Calculations on an O atom (bonded to 1 In and 2 Ga; 3.20 Å from the defect) at an O vacancy (charge +2; the missing O was bonded to 2 In and 1 Ga; nearest metals In at 2.3 Å, In at 2.4 Å, Ga at 3.3 Å, In at 3.4 Å and In at 3.6 Å) in amorphous indium-gallium oxide (1:1 In:Ga) with r2SCAN (remark: not checked against measurements; a learned potential made the glass; without the cell's charged background, about 0.2 eV higher per unit of positive charge; with the core hole its sign may differ) yield an initial-state O 1s binding-energy shift (relative to its element's mean in the defect-free film) of 0.23 eV and an initial-state O 1s binding-energy shift (relative to the same atom without the defect) of -0.20 eV. Calculations on Mg-doped Ge (Fd-3m, 3.4×10²⁰ cm⁻³, 0.781 at.% substitutional Mg) (neutral dopants arranged periodically, fixed undoped r2SCAN cell, without spin-orbit interaction, Ec evaluated at L) with TASK on r2SCAN geometries (remark: not checked against measurements; the band is ill-defined at some k-points) yield a spectral weight kept by the unfolded band (at the Fermi surface) of 53 %, a share of the band on Mg (at the Fermi surface) of 1.9 % and a share of the band on the replaced atom before doping (at the Fermi surface) of 0.8 %. Calculations on Cl on O's site in rutile SnO2 (space group P42/mnm) (charge +1, no free-carrier scattering, 1e20 defects/cm³, averaged over directions) with PBEsol (partly with r2SCAN force constants) + T-matrix and Boltzmann transport (remark: the same calculation in r2SCAN missed its lab check on dopants that give free carriers) yield a lattice thermal conductivity at 300 K (with only the defect's mass change) of 37.4 W/(m K). With ωB97X-D3(BJ), we obtain for the TS for gas-phase activation of HBr by Pt(CH3)2(CO)2 via oxidative addition to form PtH(CH3)2Br(CO)2 (S = 0 pathway) a Br-H distance (breaking bond) of 1.73 Å, a Br-H Mayer bond order (breaking bond) of 0.51, a Pt-Br distance (forming bond) of 2.74 Å, a Pt-Br Mayer bond order (forming bond) of 0.32, a Pt-H distance (forming bond) of 1.68 Å and a Pt-H Mayer bond order (forming bond) of 0.42.